First-principles data

When Rh incorporated on the Si sublattice (RhSi) in β-Si3N4 [P63/m] (spin-polarized, total moment 1 μB at charge state -4 and 0 μB at charge state -5) is calculated with DFT-r2SCAN (remark: an unsure charge correction; such values missed their lab check), the reorganization energy in charge state -4, from the optimized geometry of charge state -5 is 0.78 eV, the Huang–Rhys factor on the q = -4 potential energy surface, starting from the q = -5 structure is 16, the ħω_eff, charge state q = -4, along the -4/-5 configuration coordinate is 38 meV, the reorganization energy in charge state -5, from the optimized geometry of charge state -4 is 0.83 eV, the Huang–Rhys factor on the q = -5 potential energy surface, starting from the q = -4 structure is 16 and the ħω_eff, charge state q = -5, along the -4/-5 configuration coordinate is 44 meV.

We ran DFT-r2SCAN on a Mo interstitial defect (Mo_i) in wurtzite GaN (spin-polarized, total moment 3 μB at charge state +3 and 2 μB at charge state +2) (remark: such values missed their lab check) and found that its reorganization energy in charge state +3, from the optimized geometry of charge state +2 is 0.74 eV, its Huang–Rhys factor on the q = +3 potential energy surface, starting from the q = +2 structure is 22, its ħω_eff, charge state q = +3, along the +3/+2 configuration coordinate is 30 meV, its reorganization energy in charge state +2, from the optimized geometry of charge state +3 is 0.70 eV, its Huang–Rhys factor on the q = +2 potential energy surface, starting from the q = +3 structure is 21 and its ħω_eff, charge state q = +2, along the +3/+2 configuration coordinate is 29 meV.

When Au incorporated on the In sublattice (AuIn) in zinc blende InP [F-43m] (spin-polarized, total moment 3 μB at charge state +1 and 2 μB at charge state 0) is calculated with DFT-r2SCAN (remark: the spin is unsure; a lower electronic state was found; one charge would lose its carrier to a band; such values missed their lab check), the reorganization energy in charge state +1, from the optimized geometry of charge state 0 is 0.12 eV, the Huang–Rhys factor on the q = +1 potential energy surface, starting from the q = 0 structure is 9.8, the ħω_eff, charge state q = +1, along the +1/0 configuration coordinate is 10 meV, the reorganization energy in charge state 0, from the optimized geometry of charge state +1 is 0.12 eV, the Huang–Rhys factor on the q = 0 potential energy surface, starting from the q = +1 structure is 10 and the ħω_eff, charge state q = 0, along the +1/0 configuration coordinate is 10 meV.

When a complex of F incorporated on the O sublattice and a H interstitial defect (F_O–H_i) in monoclinic HfO2 [P21/c] (O site with 3 Hf ligands, mean bond length 2.08 Å, net spin moment 0 μB when the charge is +2 and 1 μB when it is +1) is calculated with DFT-HSE06 (remark: one charge is never the lowest (negative U); the pair isn't bound at some charges; such values missed their lab check), the reorganization energy in charge state +2, from the optimized geometry of charge state +1 is 1.02 eV, the Huang–Rhys factor on the q = +2 potential energy surface, starting from the q = +1 structure is 25, the ħω_eff, charge state q = +2, along the +2/+1 configuration coordinate is 33 meV and the ħω_eff, charge state q = +1, along the +2/+1 configuration coordinate is 29 meV.

We ran DFT-r2SCAN on an O interstitial (O_i) in alpha-Al2O3 (spin-polarized, total moment 0 μB at charge state 0 and 1 μB at charge state -1) (remark: one charge is never the lowest (negative U); such values missed their lab check) and found that its reorganization energy in charge state 0, from the optimized geometry of charge state -1 is 2.67 eV, its Huang–Rhys factor on the q = 0 potential energy surface, starting from the q = -1 structure is 42, its ħω_eff, charge state q = 0, along the 0/-1 configuration coordinate is 59 meV, its ħω_eff, charge state q = -1, along the 0/-1 configuration coordinate is 63 meV and its emission bandwidth at 0 K for hole capture by a center of charge -1 is 0.76 eV.

We ran DD-r²SCAN on a complex of a substitutional Al dopant and a lattice vacancy (AlSi–VSi) in c-Si (spin-polarized, total moment 2 μB at charge state -1 and 1 μB at charge state -2) (remark: the spin is unsure; it has rearranged away from the named sites; such values missed their lab check) and found that its reorganization energy in charge state -1, from the optimized geometry of charge state -2 is 0.06 eV, its Huang–Rhys factor on the q = -1 potential energy surface, starting from the q = -2 structure is 5.1, its ħω_eff, charge state q = -1, along the -1/-2 configuration coordinate is 12 meV, its reorganization energy in charge state -2, from the optimized geometry of charge state -1 is 0.13 eV, its Huang–Rhys factor on the q = -2 potential energy surface, starting from the q = -1 structure is 6.8 and its ħω_eff, charge state q = -2, along the -1/-2 configuration coordinate is 19 meV.

When As incorporated on the O sublattice (AsO) in β-Ga2O3 (O site surrounded by 4 Ga atoms averaging 2.01 Å away, m_tot(q = +3) = 0 μB, m_tot(q = +2) = 1 μB, q = +2 not in its ground-state configuration) is calculated with HISS (remark: it has rearranged away from the named sites; one charge is never the lowest (negative U); from an extrapolated curve; such values missed their lab check), the reorganization energy in charge state +2, from the optimized geometry of charge state +3 is 2.04 eV and the Huang–Rhys factor on the q = +2 potential energy surface, starting from the q = +3 structure is 54.

We ran DFT-HSE06 on In incorporated on the Si sublattice (InSi) in 4H-SiC (Si_h site, net magnetic moment 1 μB when the charge is 0 and 0 μB when it is -1) (remark: such values missed their lab check) and found that its reorganization energy in charge state 0, from the optimized geometry of charge state -1 is 0.23 eV, its Huang–Rhys factor on the q = 0 potential energy surface, starting from the q = -1 structure is 3.5, its ħω_eff, charge state q = 0, along the 0/-1 configuration coordinate is 53 meV, its reorganization energy in charge state -1, from the optimized geometry of charge state 0 is 0.31 eV, its Huang–Rhys factor on the q = -1 potential energy surface, starting from the q = 0 structure is 4.3 and its ħω_eff, charge state q = -1, along the 0/-1 configuration coordinate is 62 meV.

When Zr incorporated on the La sublattice (ZrLa) in A-La2O3 (spin-polarized, total moment 1 μB at charge state 0 and 0 μB at charge state -1) is calculated with DFT-HSE06 (remark: such values missed their lab check), the reorganization energy in charge state 0, from the optimized geometry of charge state -1 is 0.85 eV, the Huang–Rhys factor on the q = 0 potential energy surface, starting from the q = -1 structure is 26, the ħω_eff, charge state q = 0, along the 0/-1 configuration coordinate is 25 meV, the reorganization energy in charge state -1, from the optimized geometry of charge state 0 is 0.71 eV, the Huang–Rhys factor on the q = -1 potential energy surface, starting from the q = 0 structure is 21 and the ħω_eff, charge state q = -1, along the 0/-1 configuration coordinate is 25 meV.

We ran DFT-r2SCAN on Ca incorporated on the Al sublattice (CaAl) in 2H-AlN (spin-polarized, total moment 2 μB at charge state +1 and 1 μB at charge state 0) (remark: from an extrapolated curve; such values missed their lab check) and found that its reorganization energy in charge state +1, from the optimized geometry of charge state 0 is 0.37 eV and its Huang–Rhys factor on the q = +1 potential energy surface, starting from the q = 0 structure is 6.2.

We ran DD-r²SCAN on a vacancy of N in Si2N2O [Cmc21] (net spin 0 μB at charge +1 and 1 μB at charge 0) (remark: the same atoms are lower as another defect; such values missed their lab check) and found that its reorganization energy in charge state +1, from the optimized geometry of charge state 0 is 1.38 eV, its Huang–Rhys factor on the q = +1 potential energy surface, starting from the q = 0 structure is 39, its ħω_eff, charge state q = +1, along the +1/0 configuration coordinate is 31 meV, its reorganization energy in charge state 0, from the optimized geometry of charge state +1 is 1.51 eV, its Huang–Rhys factor on the q = 0 potential energy surface, starting from the q = +1 structure is 38 and its ħω_eff, charge state q = 0, along the +1/0 configuration coordinate is 35 meV.

We ran DFT-HSE06 on an As-on-Ga antisite (AsGa) in zinc blende GaAs (spin-polarized, total moment 1 μB at charge state +1 and 0 μB at charge state 0) (remark: this level is far from its measurements; such values missed their lab check) and found that its reorganization energy in charge state +1, from the optimized geometry of charge state 0 is 0.12 eV, its Huang–Rhys factor on the q = +1 potential energy surface, starting from the q = 0 structure is 6.0, its ħω_eff, charge state q = +1, along the +1/0 configuration coordinate is 18 meV, its reorganization energy in charge state 0, from the optimized geometry of charge state +1 is 0.12 eV, its Huang–Rhys factor on the q = 0 potential energy surface, starting from the q = +1 structure is 6.1 and its ħω_eff, charge state q = 0, along the +1/0 configuration coordinate is 19 meV.

We ran DD-r²SCAN on a complex of a Zn monovacancy and a H interstitial defect (V_Zn–H_i) in InGaZnO4 [P2/m] (ordered cation arrangement, net magnetization 1 μB (q = +2), 0 μB (q = +1)) (remark: such values missed their lab check) and found that its reorganization energy in charge state +2, from the optimized geometry of charge state +1 is 0.99 eV, its Huang–Rhys factor on the q = +2 potential energy surface, starting from the q = +1 structure is 31, its ħω_eff, charge state q = +2, along the +2/+1 configuration coordinate is 27 meV, its reorganization energy in charge state +1, from the optimized geometry of charge state +2 is 1.33 eV, its Huang–Rhys factor on the q = +1 potential energy surface, starting from the q = +2 structure is 38 and its ħω_eff, charge state q = +1, along the +2/+1 configuration coordinate is 31 meV.

We ran DFT-HSE06 on Te on O's site in alpha-quartz SiO2 [P3221] (net spin 1 μB at charge +1 and 0 μB at charge 0) (remark: such values missed their lab check) and found that its reorganization energy in charge state +1, from the optimized geometry of charge state 0 is 0.92 eV, its Huang–Rhys factor on the q = +1 potential energy surface, starting from the q = 0 structure is 20, its ħω_eff, charge state q = +1, along the +1/0 configuration coordinate is 35 meV, its reorganization energy in charge state 0, from the optimized geometry of charge state +1 is 0.95 eV, its Huang–Rhys factor on the q = 0 potential energy surface, starting from the q = +1 structure is 20 and its ħω_eff, charge state q = 0, along the +1/0 configuration coordinate is 36 meV.

We ran DFT-HSE06 on a F interstitial defect (F_i) in monoclinic ZrO2 (spin state with total moment 2 μB for defect charge +1 and 1 μB for defect charge 0, metastable form of the defect at charge +1) (remark: the same atoms are lower as another defect; such values missed their lab check) and found that its reorganization energy in charge state +1, from the optimized geometry of charge state 0 is 0.55 eV, its Huang–Rhys factor on the q = +1 potential energy surface, starting from the q = 0 structure is 12, its ħω_eff, charge state q = +1, along the +1/0 configuration coordinate is 32 meV, its reorganization energy in charge state 0, from the optimized geometry of charge state +1 is 1.20 eV, its Huang–Rhys factor on the q = 0 potential energy surface, starting from the q = +1 structure is 28 and its ħω_eff, charge state q = 0, along the +1/0 configuration coordinate is 37 meV.

When Ni incorporated on the In sublattice (NiIn) in bixbyite In2O3 (In site with 6 O ligands, mean bond length 2.18 Å, net spin moment 1 μB when the charge is 0 and 2 μB when it is -1) is calculated with DD-r²SCAN (remark: such values missed their lab check), the reorganization energy in charge state 0, from the optimized geometry of charge state -1 is 0.89 eV, the Huang–Rhys factor on the q = 0 potential energy surface, starting from the q = -1 structure is 21, the ħω_eff, charge state q = 0, along the 0/-1 configuration coordinate is 38 meV, the reorganization energy in charge state -1, from the optimized geometry of charge state 0 is 1.17 eV, the Huang–Rhys factor on the q = -1 potential energy surface, starting from the q = 0 structure is 29 and the ħω_eff, charge state q = -1, along the 0/-1 configuration coordinate is 36 meV.

We ran HISS on a Ge monovacancy (VGe) in zinc blende Si0.5Ge0.5 (ordered compound, not a random alloy, M_tot(q = 0) = 0 μB, M_tot(q = -1) = 1 μB) (remark: the same atoms are lower as another defect; a lower electronic state was found; the spin is unsure; such values missed their lab check) and found that its reorganization energy in charge state 0, from the optimized geometry of charge state -1 is 0.18 eV, its Huang–Rhys factor on the q = 0 potential energy surface, starting from the q = -1 structure is 17, its ħω_eff, charge state q = 0, along the 0/-1 configuration coordinate is 11 meV, its reorganization energy in charge state -1, from the optimized geometry of charge state 0 is 0.24 eV, its Huang–Rhys factor on the q = -1 potential energy surface, starting from the q = 0 structure is 20 and its ħω_eff, charge state q = -1, along the 0/-1 configuration coordinate is 12 meV.

When Pt incorporated on the Ga sublattice (PtGa) in CuAu-type In0.5Ga0.5As (spin-polarized, total moment 1 μB at charge state 0 and 0 μB at charge state -1) is calculated with DD-r²SCAN (remark: such values missed their lab check), the reorganization energy in charge state 0, from the optimized geometry of charge state -1 is 0.15 eV, the Huang–Rhys factor on the q = 0 potential energy surface, starting from the q = -1 structure is 16, the ħω_eff, charge state q = 0, along the 0/-1 configuration coordinate is 9 meV, the reorganization energy in charge state -1, from the optimized geometry of charge state 0 is 0.14 eV, the Huang–Rhys factor on the q = -1 potential energy surface, starting from the q = 0 structure is 15 and the ħω_eff, charge state q = -1, along the 0/-1 configuration coordinate is 9 meV.

When a vacancy of Mo in 2H-MoS2 [P63/mmc] (net spin 0 μB at charge 0 and 1 μB at charge -1) is calculated with DD-r²SCAN (remark: the spin is unsure; may be a broken-symmetry spin state; such values missed their lab check), the reorganization energy in charge state 0, from the optimized geometry of charge state -1 is 0.02 eV, the Huang–Rhys factor on the q = 0 potential energy surface, starting from the q = -1 structure is 0.72, the ħω_eff, charge state q = 0, along the 0/-1 configuration coordinate is 26 meV, the reorganization energy in charge state -1, from the optimized geometry of charge state 0 is 0.02 eV, the Huang–Rhys factor on the q = -1 potential energy surface, starting from the q = 0 structure is 0.75 and the ħω_eff, charge state q = -1, along the 0/-1 configuration coordinate is 27 meV.

We ran DFT-r2SCAN on a lattice vacancy (VC) in C [Fd-3m] (spin-polarized, total moment 0 μB at charge state +2 and 1 μB at charge state +1) (remark: one charge would lose its carrier to a band; such values missed their lab check) and found that its reorganization energy in charge state +2, from the optimized geometry of charge state +1 is 0.11 eV, its Huang–Rhys factor on the q = +2 potential energy surface, starting from the q = +1 structure is 1.1, its ħω_eff, charge state q = +2, along the +2/+1 configuration coordinate is 95 meV, its reorganization energy in charge state +1, from the optimized geometry of charge state +2 is 0.11 eV, its Huang–Rhys factor on the q = +1 potential energy surface, starting from the q = +2 structure is 1.1 and its ħω_eff, charge state q = +1, along the +2/+1 configuration coordinate is 95 meV.